Calculated properties

compound, symmetry, case, method, remark, result
sodium lanthanum scandium telluride (Na2LaScTe4), "P2/m, monoclinic", -, GGA-PBEsol, -, formation energy -1.25 eV/atom
La3As2Sb, "P-3m1, trigonal", -, SCAN, -, density of states within about 0.2 eV of the Fermi level 0.080 states/eV per atom
HfZr2S2Se2Te2, "Cm, monoclinic", -, HSE06+D3(BJ), -, theoretical band gap 0.00 eV
HfVSi2C4, P3m1, -, RPA@r2SCAN, -, formation energy -0.05 eV/atom
tantalum tetrafluoride, "I4/mmm, tetragonal", -1% biaxial strain in the (001) plane, LDA, -, volume 11.8 Å³/atom
LaYO2H2, "P-4m2, tetragonal", 2 + 2 superlattice, r2SCAN+D3(BJ), -, volume 13.6 Å³/atom
barium silver titanium fluoride (BaAg2TiF8), "P2/m, monoclinic", -, PET-MAD-S 1.6 (machine-learned potential), -, volume 15.8 Å³/atom
2H-YCuO2, P63/mmc, +0.5% biaxial strain in the (0001) plane, r2SCAN+rVV10, -, volume 15.3 Å³/atom
NiAs-type BaO, P63/mmc, +1.2% uniaxial strain along [1-100], r²SCAN, -, "energy relative to the unstrained cell 0.691 meV/atom; uniaxial stress, positive in tension 0.903 GPa"
cesium magnesium cadmium phosphide (CsMg2Cd2P3), "P4mm, tetragonal", -, HSE, -, theoretical band gap 1.91 eV
B2AsN, "P-4m2, tetragonal", at 8 GPa, PET-OMat-S (machine-learned potential), without LO-TO splitting, highest zone-center phonon frequency 835 cm-1
intermetallic Ti5Ru4Al, "P4/mmm, tetragonal", -, GGA-PBEsol, -, bulk modulus 198 GPa
VGe2W3, "P4/mmm, tetragonal", -, GGA-PBEsol, -, density of states within about 0.2 eV of the Fermi level 0.626 states/eV per atom; shear modulus (Hill average) 78.81 GPa; Young's modulus (Hill average) 212.7 GPa; elastic constant C11 328.4 GPa; elastic constant C12 168.2 GPa; elastic constant C13 183.5 GPa
barium strontium zirconium oxide (BaSr2Zr3O9), "P4/mmm, tetragonal", -, GGA-PBEsol, -, lowest optical phonon at the zone centre (negative if imaginary) -70.91 cm⁻¹; mean electronic relative permittivity 4.737; long-wavelength refractive index (mean over directions) 2.176; birefringence (extraordinary less ordinary index) -0.001
BSeF, R3m, -, r2SCAN+rVV10, -, volume 15.7 Å³/atom
intermetallic Ti2W5, "R-3m, rhombohedral", -, PET-MAD-S 1.6 (machine-learned potential), -, volume 16.0 Å³/atom